Computed values

Formula, Symmetry, Case, Theory, Result
ordered InAs0.5Sb0.5, "Cm, #8", "(010) facet, 11.4 Å thick layer", PBEsol, average nearest-neighbour interatomic distance 2.787 angstrom; slab thickness between the outermost nuclei 9.520 angstrom; minimum atomic pair distance r_min 2.637 angstrom
HgP4, "P21/c, #14", "(010) facet, 7.8 Å thick layer", r2SCAN, average nearest-neighbour interatomic distance 2.266 angstrom; slab thickness between the outermost nuclei 6.957 angstrom; minimum atomic pair distance r_min 2.153 angstrom
TiTaC2, R-3m, "(11-20) surface, 7.7 Å film", PBEsol, average nearest-neighbour interatomic distance 2.114 angstrom; slab thickness between the outermost nuclei 6.177 angstrom; minimum atomic pair distance r_min 2.039 angstrom
HfSnO4, "Cmmm, #65", "(100) facet, 13.7 Å thick layer", PBE, average nearest-neighbour interatomic distance 2.037 angstrom; slab thickness between the outermost nuclei 13.03 angstrom; minimum atomic pair distance r_min 1.965 angstrom
LiZnN, "F-43m, #216", "(110) facet, 5.2 Å thick layer", PBEsol, average nearest-neighbour interatomic distance 2.034 angstrom; slab thickness between the outermost nuclei 3.988 angstrom; minimum atomic pair distance r_min 1.960 angstrom
VSSe, "P3m1, #156", "2D sheet, 4-layer", PBE+D3(BJ), average nearest-neighbour interatomic distance 2.382 angstrom; thickness between the outermost atoms 20.48 angstrom; average interlayer distance d 5.805 angstrom
HgZnSe2, P63mc, "(10-10) surface, 11.0 Å film", PBE, average nearest-neighbour interatomic distance 2.498 angstrom; slab thickness between the outermost nuclei 10.65 angstrom; minimum atomic pair distance r_min 2.335 angstrom
HfTaTe4, "P2/m, #10", "2D sheet, 2-layer", rev-vdW-DF2, average nearest-neighbour interatomic distance 2.825 angstrom; thickness between the outermost atoms 10.38 angstrom; average interlayer distance d 6.740 angstrom
SiPb, P63mc, "(11-20) surface, 6.6 Å film", PBE, average nearest-neighbour interatomic distance 2.734 angstrom; slab thickness between the outermost nuclei 5.075 angstrom; minimum atomic pair distance r_min 2.724 angstrom
CoCu2Ti, P4mm, "(110) surface, 8.6 Å film", PBEsol, average nearest-neighbour interatomic distance 2.368 angstrom; slab thickness between the outermost nuclei 6.752 angstrom; minimum atomic pair distance r_min 2.262 angstrom
AlN, -, "(001) film, about 8 Å thick, with Ga for the outermost Al", r2SCAN, average nearest-neighbour interatomic distance 2.017 angstrom; thickness between the outermost atoms 6.260 angstrom; distance from a substituted site to the nearest host atom in the film 2.017 angstrom
Ba2Sb, I4/mmm, "(100) surface, 5.3 Å film", PBE, average nearest-neighbour interatomic distance 3.483 angstrom; slab thickness between the outermost nuclei 4.979 angstrom; minimum atomic pair distance r_min 3.435 angstrom